{"compound": "COTe", "space_group": "R3m, rhombohedral", "method": "TASK", "hole mass (harmonic mean over directions) [m_e]": 2.087}
{"compound": "YBi2S4Cl", "space_group": "C2/m, monoclinic", "system": "on the lattice of Bi2InS4Cl", "method": "LAK", "hole mass (harmonic mean over directions) [m_e]": 0.820}
{"compound": "potassium indium bismuth bromide K2InBiBr6", "space_group": "R3, rhombohedral", "method": "TM", "hole mass (harmonic mean over directions) [m_e]": 0.339}
{"compound": "magnesium lead selenide MgPb5Se6", "space_group": "R32, rhombohedral", "method": "DFT-r2SCAN", "hole mass (harmonic mean over directions) [m_e]": 0.262}
{"compound": "Na2TlAsO4", "space_group": "I-42m", "system": "on the lattice of Na2TlPO4", "method": "DFT-r2SCAN", "hole mass (harmonic mean over directions) [m_e]": 1.304}
{"compound": "HgAg2SiSeTe3", "space_group": "P1, triclinic", "method": "WC", "remark": "doubtful", "hole mass (harmonic mean over directions) [m_e]": 0.436}
{"compound": "γ-Ta2Ba4O9", "space_group": "P63/m, hexagonal", "system": "at 4 GPa", "method": "DFT-r2SCAN", "remark": "doubtful", "hole mass (harmonic mean over directions) [m_e]": 2.552}
{"compound": "barium zinc sulfide Ba2ZnS3", "space_group": "Pnma, orthorhombic", "system": "+1.6% biaxial strain in the (001) plane, other dimensions held", "method": "optB88-vdW", "hole mass (harmonic mean over directions) [m_e]": 0.705}
{"compound": "Ba2NCl", "space_group": "R-3m, rhombohedral", "method": "AM05", "hole mass (harmonic mean over directions) [m_e]": 1.822}
{"compound": "Ta2BaSb2O11", "space_group": "Cm, monoclinic", "system": "on the lattice of SrTa2Sb2O11", "method": "DFT-PBEsol", "remark": "doubtful", "hole mass (harmonic mean over directions) [m_e]": 4.785}
{"compound": "Ca3Bi2 intermetallic", "space_group": "R-3c, rhombohedral", "method": "DFT-r2SCAN", "hole mass (harmonic mean over directions) [m_e]": 0.357}
{"compound": "K2Sb2SSe3", "space_group": "P1", "system": "at 6 GPa", "method": "DFT-PBEsol", "hole mass (harmonic mean over directions) [m_e]": 0.438}
{"compound": "Ga2SeTe2", "space_group": "Imm2, orthorhombic", "system": "+0.75% uniaxial strain along [100]", "method": "DFT-PBEsol", "remark": "doubtful", "hole mass (harmonic mean over directions) [m_e]": 0.281}
{"compound": "CaLiP", "space_group": "P63/mmc", "method": "SCAN+rVV10", "hole mass (harmonic mean over directions) [m_e]": 0.296}
{"compound": "HfP2O6F2", "space_group": "P-3m1, trigonal", "method": "mBEEF", "remark": "doubtful", "hole mass (harmonic mean over directions) [m_e]": 2.266}
{"compound": "TiSi4C5", "space_group": "R3m, rhombohedral", "system": "-1% uniaxial strain along [1-100]", "method": "DFT-PBEsol", "hole mass (harmonic mean over directions) [m_e]": 0.866, "energy relative to the unstrained cell [meV/atom]": 1.340, "uniaxial stress, positive in tension [GPa]": -3.889}
{"compound": "Sn5GeN8", "space_group": "R-3m, rhombohedral", "method": "DFT-PBEsol", "hole mass (harmonic mean over directions) [m_e]": 0.789}
{"compound": "barium hafnium titanium oxide Ba3HfTi2O9", "space_group": "Amm2, orthorhombic", "system": "-1.5% biaxial strain in the (010) plane", "method": "DFT-r2SCAN", "hole mass (harmonic mean over directions) [m_e]": 1.298, "mean in-plane stress, positive in tension [GPa]": -5.357}
{"compound": "Zn4Mg2Se5Te", "space_group": "Cm, monoclinic", "system": "+2% biaxial strain in the (100) plane", "method": "DFT-PBEsol", "hole mass (harmonic mean over directions) [m_e]": 0.313, "energy relative to the unstrained cell [meV/atom]": 5.915, "mean in-plane stress, positive in tension [GPa]": 1.951}
{"compound": "H4MnO2Cl2", "space_group": "C2/m, monoclinic", "system": "+1.5% uniaxial strain along [001]", "method": "DFT-r2SCAN", "remark": "not the ground state; doubtful", "hole mass (harmonic mean over directions) [m_e]": 1.983}
{"compound": "thallium indium chloride TlInCl6", "space_group": "C2, monoclinic", "system": "-2.4% biaxial strain in the (001) plane", "method": "HSE06+D3", "remark": "doubtful", "hole mass (harmonic mean over directions) [m_e]": 2.150}
{"compound": "CCl3F3Si", "space_group": "C2/m", "system": "at 2 GPa", "method": "r2SCAN+D3(BJ)", "hole mass (harmonic mean over directions) [m_e]": 2.108}
{"compound": "C32H22Br2O2", "space_group": "P-1, triclinic", "system": "at 2 GPa", "method": "HISS", "remark": "doubtful", "hole mass (harmonic mean over directions) [m_e]": 0.992}
{"compound": "tin zinc telluride SnZnTe2", "space_group": "P63mc, hexagonal", "method": "r2SCAN+rVV10", "hole mass (harmonic mean over directions) [m_e]": 0.269}